{"compound": "Cl–H bond scission in adsorbed HCl on Mo(110) with a Cl precoverage of 8.0 × 10^14 cm⁻²", "system": "simulation cell of 1.12 nm² in the surface plane", "method": "rev-vdW-DF2", "remark": "not checked against measurements; the layer rearranges into a higher form than its reference, and a lower one may exist", "reaction energy (each species adsorbed separately) [eV]": -1.38}
{"compound": "pristine RuAl(110)", "system": "N atom (bonded to 2 C, and to Al and Ru of the surface) of intact adsorbed pyridine, adsorbed at a surface density of 1.00 × 10¹⁴ per cm²", "method": "RPBE ΔSCF on r2SCAN+rVV10 geometries", "remark": "its lab check passed, but had no case like this", "core-level N 1s binding energy (from the Fermi level, calibrated to one measured line) [eV]": 398.39}
{"compound": "the reaction CH2CHCH2O* → CH2CHCH2* + O* on Cu(111)", "method": "harmonic transition-state theory on r2SCAN+rVV10//rev-vdW-DF2", "remark": "the same calculation in rev-vdW-DF2 missed its lab check on barriers", "log10 of the forward rate constant in s⁻¹ (200 °C)": 4.5, "log10 of the forward rate constant in s⁻¹ (300 °C)": 6.0, "log10 of the forward rate constant in s⁻¹ (400 °C)": 7.1, "log10 of the backward rate constant in s⁻¹ (300 °C, per site at unit coverages)": 6.0}
{"compound": "cubic titanium mononitride", "space_group": "Fm-3m, cubic", "system": "hydrogen trapped by the nitrogen vacancy, H in 6-fold Ti coordination", "method": "DFT (r2SCAN)", "shortest H-Ti distance [Å]": 2.18, "distance of H from the nearest ideal N site (a vacated one) [Å]": 0.00}
{"compound": "freestanding ZrO2 membrane with (-111) faces and 6 cation layers, derived from the monoclinic P21/c polymorph", "system": "bare, doped with 1 Ge for Zr per 44 Å² cell, dopants in the outermost cation layer", "method": "r2SCAN+rVV10", "remark": "not checked against measurements", "solution energy (taking up rutile GeO2 and giving off monoclinic ZrO2) [eV per Ge]": 0.467, "change on doping in the vacuum-level step (face near the dopants minus far face) [eV]": -0.13}
{"compound": "aqueous cleavage of the Si-F bond of Si(OSiH3)3-F (a cluster model of fluorinated SiO2) by water (helped by F⁻)", "system": "with 3 extra explicit water molecules and 1 M etchant, via an associative route", "method": "PBE0-D3(BJ)/SMD//B3LYP-D4", "remark": "this method missed its lab check; the change with temperature is unreliable", "log10 of the Eyring rate per bond in s⁻¹ (80 °C, 1 mol/L of etchant)": 2.4}
{"compound": "gaseous Hf(MeCp)Me⁺", "system": "doublet, cation of: methyl(methylcyclopentadienyl)hafnium", "method": "ωB97X-D3(BJ)", "Hirshfeld charge on the Hf atom [e]": 0.85, "Hirshfeld charge on the methylcyclopentadienyl ligand [e]": 0.25, "Hirshfeld charge on the methyl ligand [e]": -0.10, "Hirshfeld spin population on the Hf atom": 0.87, "Hirshfeld spin population on the methylcyclopentadienyl ligand": 0.12, "Hirshfeld spin population on the methyl ligand": 0.02}
{"compound": "AlCl3 adsorbed on OH/H2O-terminated GaN(0001), 3 OH and 1 H2O per 4 top Ga atoms", "system": "adsorbed as the whole molecule, 0.95 per square nanometre", "method": "r2SCAN+rVV10", "remark": "the slab has an unscreened polarization field; the surface is metastable, as it has a lower form; a bond of the surface opens", "deformation energy of the surface [eV]": 2.14, "deformation energy of the adsorbate [eV]": 2.80, "interaction energy of the deformed adsorbate and surface [eV]": -7.89, "nonlocal dispersion term of the adsorption energy [eV]": -0.41, "zero-point energy change on adsorption [eV]": 0.04, "highest harmonic wavenumber of the adsorbate [cm-1]": 422}
{"compound": "hexagonal niobium mononitride", "space_group": "P-6m2, hexagonal", "system": "aluminum diffusion by exchange with a vacancy, substitutional on the Nb site, paired with V_Nb", "method": "RPBE on r2SCAN geometries", "remark": "not checked against measurements; activation energies built on it missed their lab check", "migration barrier (within the (001) plane) [eV]": 2.62, "upper bound on the migration barrier (in all three dimensions) [eV]": 3.36, "top of the highest hop in which the guest moves (above the lowest guest-vacancy pair) [eV]": 0.96}
{"compound": "methyl-terminated amorphous SiO2 with residual OH (2.8 Si-CH3 and 1.4 OH per nm²), a model of SiOCH", "system": "reaction O-[C3H9Si]* + Ru(dmpd)2 → O-Ru(dmpd)* + [C3H9Si]dmpd (Ru(dmpd)2 = bis(2,4-dimethylpentadienyl)ruthenium) at a full inhibitor layer of (dimethylamino)trimethylsilane (bound by SiMe3(NMe2) + H* → SiC3H9* + C2H7N; 0.7 per nm²), 1.45 nm² slab cell, gas phase at 10 Pa", "method": "transition-state theory on optB88-vdW//r2SCAN+rVV10", "remark": "not checked against measurements; from a constrained structure, not a true saddle; one patch of a glass that a learned potential made; the final products' energy is unknown; the slab may have a lower form; with estimated vibrations", "log10 of the net rate per site in s⁻¹, ignoring competing reactions (150 °C)": -25.8, "log10 of the net rate per site in s⁻¹, ignoring competing reactions (250 °C)": -21.1, "log10 of the net rate per site in s⁻¹, ignoring competing reactions (350 °C)": -17.9}
{"compound": "fluorinated bixbyite Y2O3(111), with 3.1 F per nm²", "system": "reaction Y* + 3 F* + 2 Hacac(g) → Y vacancy + YF(acac)2(g) + 2 HF(g) at a top Y atom (originally bonded to 3 O and 3 F), 1.94 nm² cell", "method": "ωB97M-V//r2SCAN+rVV10", "remark": "r2SCAN+rVV10 missed its lab check on which materials etch", "overall reaction energy per atom removed [eV]": 7.65}
{"compound": "Ba + Lu system (two neutral atoms in free space)", "system": "lowest-lying state found, rV(r)/(Z_1Z_2) in atomic units", "method": "scalar-relativistic r2SCAN", "remark": "not checked against measurements", "screening function (0.9 Å apart)": 0.00733, "screening function (1 Å apart)": 0.00522, "screening function (1.1 Å apart)": 0.00376, "screening function (1.2 Å apart)": 0.00273, "screening function (1.3 Å apart)": 0.00200, "screening function (1.4 Å apart)": 0.00146}